Simulation summary

r²SCAN on HSE06 geometries gives the Al_{B}–Al_{B} pair in hexagonal BN (at the measured lattice, charge +1, spin 1/2, about C2 symmetry, nucleus: B with 3 N at 1.41 to 1.43 Å, 1.41 Å from the atom with the most spin) (remark: in a test radical the isotropic part was over 25% off the all-electron value) an isotropic ¹¹B hyperfine coupling constant of -25.7 MHz and an axial part b of the boron-11 hyperfine tensor (where A∥ = a + 2b) of 2.96 MHz.